Q: What does r²SCAN give for TiGeO4 in Pmmm?
A: The net magnetization is 0.00 μB per atom.

Q: What does r²SCAN+rVV10 give for Na3CrO3F3 in P1 (non-spin-polarized)?
A: The density is 2.67 g/cm3 and the atomization energy per atom is 4.22 eV/atom.

Q: What does GGA-PBE give for TiAu2Zn in Fm-3m?
A: The net magnetization is 0.00 μB per atom.

Task: estimate the PBEsol, from the optical spectrum result for Y2SbTe5 in Amm2 (wavelength: 800, thickness: 10).
Answer: plasma frequency of the Drude term 4.53 eV

Task: estimate the Boltzmann equation in PET-OMat, on a structure that the potential relaxed and DFT didn't result for Li2Ba2CeO5 in C2/m (temperature: 300).
Answer: coherence fraction κ_C/κ_L at 300 K (MLIP, BTE) 10 %, four-phonon scattering rate normalized to the total rate for heat-carrying phonons at 300 K (BTE with MLP force constants) 12 % and phonon MFP at 50% of cumulative κ_L at 300 K from the Boltzmann transport equation with an MLIP 12.4 nm

Q: What does HSE06 give for Pd3Sc2Te3 in Imm2?
A: The calculated E_g^dir is 1.02 eV.

Q: What does DD-RSH-CAM with spin-orbit coupling give for Na2TlTaSe4 in I-42m?
A: The offset of the lowest direct gap above the band gap calculated with DD-RSH-CAM is 0.07 eV.

Task: estimate the r²SCAN+rVV10 result for RbLiS in P4/nmm.
Answer: density 2.99 g/cm3, energy above the lowest-energy combination of other phases -42 meV per atom and atomization energy per atom 3.25 eV/atom